DFT results

1. zirconium trialuminide (space group Pm-3m), V_Al-N_i associate: DFT (r2SCAN) relaxation volume (216-site supercell) 3.8 Å³, distance from the defect atom to the nearest Al atom 1.91 Å, distance from the N defect atom to the center of the vacant site 2.21 Å, Bader charge of the N defect atom -2.50 e
2. polar Pca2_1 Hf0.5Zr0.5O2(001) slab between the (110) faces of two tungsten electrodes shorted together, 8 cation planes thick, ordered alloy, bcc W strained to fit the film, abrupt single-domain model, polarization counted from cubic fluorite, with V in place of all the outermost cations and 1/2 O added for each outermost cation at its top interface, polarized toward the top interface, planes counted from the interface that the polarization points away from: r2SCAN+rVV10 (remark: not checked against measurements) density of states at the Fermi level in cation plane 7 0.029 per eV per cation, density of states at the Fermi level in cation plane 8 1.7 per eV per cation
3. amorphous mixed oxide of indium, gallium and zinc in the atomic proportions 1:2:1, O atom (bonded to 2 Ga and 1 Zn; 2.53 Å from the defect) at an O vacancy holding one H (charge -1; as H on metal; the missing O was bonded to 2 Ga and 1 Zn; nearest metals Ga at 1.4 Å, Ga at 2.1 Å, Zn at 2.6 Å, Ga at 2.9 Å and Ga at 3.1 Å): DFT (r2SCAN) (remark: not checked against measurements; a learned potential made the glass; it may ionize in a larger cell; metals trap two of the electrons, and in HSE06 such forms are almost never as stable as charge +1; without the cell's charged background, about 0.2 eV higher per unit of positive charge; with the core hole its sign may differ) initial-state O 1s binding-energy shift (relative to its element's mean in the defect-free film) -0.20 eV, initial-state O 1s binding-energy shift (relative to the same atom without the defect) -0.29 eV
4. gas-phase abstraction Co(tmeda)Cl2 + NH2 → Co(CH3N(CH2)CH2CH2N(CH3)CH3)Cl2 + NH3, tmeda: tetramethylethylenediamine: ωB97X-D3(BJ) activation entropy at 298 K and 1 bar (from separated reactants, triplet path) -188.6 J/(mol K), zero-point contribution to the activation enthalpy (from separated reactants, triplet path) 7.8 kJ/mol
5. a single Hf adatom on Cu(110): transition-state theory on PBEsol with r2SCAN+rVV10's prefactor (remark: the same calculation in r2SCAN+rVV10 missed its lab check on barriers; the adatom is metastable, as it's lower once it enters or rearranges the surface; the adatom is partly embedded, or the surface buckles under it; the prefactor is assumed, and may be tenfold off) rate per path of hopping in the easiest direction (25 °C) 1.5e+09 s⁻¹, rate per path of hopping in the easiest direction (100 °C) 6.8e+09 s⁻¹, rate per path of hopping in the easiest direction (250 °C) 3.7e+10 s⁻¹, rate per path of hopping in the easiest direction (400 °C) 9.4e+10 s⁻¹
6. H interstitial in an amorphous Sn-Zn mixed oxide (Sn:Zn = 1:2 by moles of metal), N = 154 atoms, sample 4: HSE06 (relaxed in HSE06) (remark: a learned potential made the glass; the activation energy is too high, to judge by measurements on In-Ga-Zn oxides) long-range migration barrier from the deepest site (charge +1) 1.06 eV
7. Si2N2O (space group Cmc21), interstitial Pd, in the lowest form on its migration path: DD-r2SCAN (remark: not checked against measurements) relaxation volume (charge 0) 4.0 Å³
8. PtSi (space group Pnma), free-standing 1.17 nm diameter [100] nanowire, 40 atoms per repeat, as Pt20Si20, 300 K, current along the wire: PBEsol on rescaled r2SCAN geometries (remark: not checked against measurements; partly reconstructed from the ideal cut) ballistic conductance (Fermi level shifted by -0.2 eV) 4.82 G₀, ballistic conductance (Fermi level shifted by -0.1 eV) 3.82 G₀, ballistic conductance (Fermi level shifted by +0.1 eV) 5.09 G₀, ballistic conductance (Fermi level shifted by +0.2 eV) 4.13 G₀
9. HZO (space group Pc), Ti_Hf-Al_Zr associate, polar orthorhombic phase, Hf and Zr in alternate (001) planes, charge 0, spin 1/2, about C1 symmetry, nucleus: Ti with 7 O at 1.89 to 2.60 Å, part of the defect, 3.21 Å from the atom with the most spin: hybrid DFT (HSE06) (remark: a lower, rearranged state exists) net spin on the atom (in its Voronoi cell) -0.004 electrons, net d spin on the atom (in its PAW sphere) -0.004 electrons
10. RP Ca4Ti3O10, (001) film at +2% biaxial strain, space group Pc: DFT (LDA) (remark: not checked against measurements; the Ruddlesden-Popper cell can't hold tilts that may lower it) strain energy relative to the stress-free cell 144.3 meV per formula unit, mean in-plane stress (positive if tensile) 4.6 GPa
11. diamond cubic Si (space group Fd-3m), Ga on Si's site next to interstitial Mn, charge 0, spin 2, about Cs symmetry, nucleus: Si with 3 Si at 2.35 to 2.39 Å, 1 Ga at 2.47 Å and 1 Mn at 2.70 Å, 2.7 Å from the atom with the most spin, mean of 2 alike: r2SCAN on HSE06 geometries net spin on the atom (in its Voronoi cell) 0.044 electrons
12. α-alumina, Y_Al-Si_Al associate, charge +1, atom: Si with 6 O at 1.79 to 1.86 Å, part of the defect: PBEsol ΔSCF on r2SCAN geometries (remark: such values missed their lab check; the frozen core may make Si's shifts 10 to 20% too large) core-level Si 2p binding-energy shift (relative to Si on Al's site at charge +1) -0.15 eV
13. hydroxylated monoclinic HfO2(-111) surface (2.3 terminal OH/nm², 2.3 bridging OH/nm²), C atom (bonded to 3 H and Al, and to Hf of the surface) of intact adsorbed AlHMe2, adsorption density 0.76 nm⁻²: HSE06 ΔSCF on r2SCAN+rVV10 geometries (remark: not checked against measurements; a bond of the surface opens) core-level C 1s binding-energy shift (relative to C bonded to 3 H and Al in gaseous AlHMe2) -1.38 eV
14. a-InGaO (In:Ga = 1:5), O atom (bonded to 1 In and 3 Ga; 2.85 Å from the defect) at interstitial H (charge -1; as H on metal; nearest metals Ga at 1.7 Å, In at 1.8 Å, Ga at 2.3 Å, In at 2.8 Å and Ga at 3.6 Å): LAK on r2SCAN geometries (remark: such values missed their lab check; a learned potential made the glass; usually not the lowest form at this charge; the sign means little, as η is near 1) quadrupole coupling C_Q of ¹⁷O -3.44 MHz
15. Lu-doped monoclinic HfO2 (P21/c) with Lu on 6.25% of cation sites and charge-compensating vacancies on 1.56% of O sites, 0% biaxial strain relative to the polar phase's (111) plane, lowest-energy orientation for this phase, one Hf30Lu2O63 SQS cell: r2SCAN+rVV10 (remark: not checked against measurements; the monoclinic phase is strongly distorted) mean static permittivity (at fixed strain) 27.7, static permittivity normal to the film (at fixed strain, with its long axis at about 55° to the film's normal, its twofold axis at about 55° to the film's normal and the normal within its acute angle) 23.7, mean optical permittivity 4.51, lowest principal static permittivity (at fixed strain) 15.8, middle principal static permittivity (at fixed strain) 22.2, highest principal static permittivity (at fixed strain) 45.0
16. initially clean Rh(100) after adsorption of 3.5 F atoms per nm², reaction F(g) → F(surface), 1.15 nm² supercell: RPBE//r2SCAN+rVV10 (remark: r2SCAN+rVV10 missed its lab check) mean reaction energy (from zero up to this coverage) -3.44 eV
17. amorphous mixed oxide of indium, gallium and zinc in the atomic proportions 10:1:1, O atom (bonded to 3 In and 1 Ga; to 2 In and 1 Ga without the defect; 2.65 Å from the defect) at two interstitial H from a split H2 (charge 0; as one H on metal and a hydroxyl; the metals nearest to either H are In at 1.9 Å, In at 2.0 Å, In at 2.5 Å, In at 2.6 Å and In at 2.7 Å): DFT (r2SCAN) (remark: not checked against measurements; a learned potential made the glass; with the core hole its sign may differ) initial-state O 1s binding-energy shift (relative to its element's mean in the defect-free film) -0.07 eV, initial-state O 1s binding-energy shift (relative to the same atom without the defect) -0.09 eV
18. NiAl (space group Pm-3m), Sc on Al's site, rich limits set by the pure elements or spontaneous vacancies, ignoring other compounds: PBEsol on r2SCAN geometries (remark: not checked against measurements) solution energy (Ni-rich, Sc from bulk Sc) -0.81 eV, solution energy (Al-rich, Sc from bulk Sc) 0.30 eV
19. the reaction Ti(N(CH3)2)2Cl2* → Ti(N(CH3)2)2Cl* + Cl* on Si-terminated C54-TiSi2(111) precovered with 3.7 N(CH3)2 per nm², 1.36 nm² cell: harmonic transition-state theory on RPBE//rev-vdW-DF2 (remark: the saddle has no imaginary mode on a rigid slab; the surface itself rearranges; the layer rearranges into a higher form than its reference, and a lower one may exist; may be too fast, as any rise to the separated fragments isn't counted; the reactant is unbound in this method, so this means little) log10 of the forward rate constant in s⁻¹ (200 °C) -32.1, log10 of the forward rate constant in s⁻¹ (300 °C) -24.7, log10 of the forward rate constant in s⁻¹ (400 °C) -19.5
20. the reaction Cu(hfac)2* → Cu(CF3C(O)CC(CF3)O)(hfac)* + H* on Al-terminated θ-CuAl2(001) precovered with 2.7 C2H5 per nm², 1.83 nm² cell, hfac: hexafluoroacetylacetonate: rev-vdW-DF2 (remark: the surface itself rearranges; a lower path, on which other bonds change too, may exist; further bonds break past the saddle) C-H distance in the transition state (breaking bond) 1.79 Å, magnitude of the transition state's imaginary frequency (rigid slab) 1012 cm-1, net Bader charge on the adsorbate in the transition state -5.75 e, zero-point correction to the forward barrier -0.22 eV
21. Hf0.5Zr0.5O2/SiO2 (IL)/Si(001), Hf atom (bonded to 6 O at 1.97 to 2.41 Å; 4.3 Å from the defect's centre; 0.7 Å into the amorphous SiO2 from the SiO2/Hf0.5Zr0.5O2 interface nearest the channel's lower face) at interstitial H (charge +1; 2.8 Å into the amorphous SiO2 from the SiO2/Hf0.5Zr0.5O2 interface nearest the channel's lower face) in a stack: HSE06 ΔSCF (remark: atoms' shifts narrowly missed their lab check; one small model of the interface; a final state kept from drawing electrons into an empty level; the frozen core made Hf's shifts 21% too large in test molecules; includes this model's interface dipole) core-level Hf 4f binding-energy shift (relative to the mean line inside the amorphous Hf0.5Zr0.5O2 without the defect) 0.98 eV
22. 4H-silicon carbide (space group P6_3mc), Ti_Si-S_C associate, energetically preferred configuration in each charge state: DD-r2SCAN (remark: not checked against measurements) relaxation volume (charge +2, Fermi level at the valence band top) 13.3 Å³, relaxation volume (charge +2, Fermi level at the conduction band bottom) 14.3 Å³, slope of the formation energy with tensile biaxial strain in the (001) plane (charge +2, Fermi level at the valence band top) -567 meV/%, slope of the formation energy with tensile strain under uniaxial stress along [100] (charge +2, Fermi level at the valence band top) -226 meV/%
23. WCl5 on Si0.5Ge0.5(100) with Si–OH and Ge–H on every dimer, arranged on alternate sides of the row, molecular adsorption, coverage 0.82 nm⁻²: rev-vdW-DF2//r2SCAN+rVV10 (remark: not checked against measurements; the gap nearly closes, so it's sensitive to the cell and method; one random arrangement of the alloy) adsorption energy (negative if bound) -1.23 eV
24. a regular Si-N bond near the interface of Si4O5N2 on Si(001), 0.9 Å into the Si from interface 1, total charge 0, reaction: Si-N + H2 → Si-H + H-N: r2SCAN+rVV10 + transition-state theory with a kT/h prefactor (remark: one path at one site in one model; not checked against measurements) log10 of the zero-point-corrected forward rate per second (at 125 °C) -4.4, log10 of the zero-point-corrected forward rate per second (at 400 °C) 2.9, log10 of the zero-point-corrected reverse rate per second (at 125 °C) -12.9, log10 of the zero-point-corrected reverse rate per second (at 400 °C) -2.1